compound	space group	theory	remark	net magnetization [Bohr magnetons per atom]
K2PtC2	P-3m1	DFT-HSE06	-	0.00
Cs2AgGaF6	R-3m	HSE06+D3	-	0.00
wolframite nickel tungstate	-	r2SCAN+U	-	0.00
BaZr2O5	C2/m	DFT-r2SCAN	-	0.00
ilmenite-type cobalt titanate	-	r2SCAN+rVV10	-	0.00
Sr2InAl3	Cm	DFT-r2SCAN	-	0.00
SbAs3Te6	R3m	r2SCAN+rVV10	-	0.00
CdGa5O8	F-43m	DFT-r2SCAN	-	0.00
Mn3Sn2	Pnma	DFT-r2SCAN	the magnetic order is undecided	2.12
ScGa2S4	R-3m	r2SCAN+rVV10	-	0.00
Ca2NCl (calcium nitride chloride)	R-3m	DFT-r2SCAN	-	0.00
Mg14AgIn	P4/mmm	DFT-r2SCAN	-	0.00
K2MnF6	Fm-3m	DFT-r2SCAN	-	0.00
Cd4BeS5	I-4	DFT-r2SCAN	-	0.00
Mn4Nb2O9	P-3c1	DFT-r2SCAN	-	0.00
Y3Rh2Au3	P4/mmm	DFT-r2SCAN	-	0.00
Zr4Pd2N	Fd-3m	DFT-r2SCAN	-	0.00
NaGeIO6	P312	DFT-r2SCAN	-	0.00
Ga2Te5	C2/m	HSE06+D3	-	0.00
Bi2TeS2	Pnma	r2SCAN+rVV10	-	0.00
Li2Cu2Si	R-3m	DFT-r2SCAN	-	0.00
h-indium manganite	P6_3cm	r2SCAN+U	the magnetic order is undecided	0.27
Hf3Co8Ga	R3m	DFT-r2SCAN	-	0.77
Gd3InO6	R-3	DFT-r2SCAN	-	0.00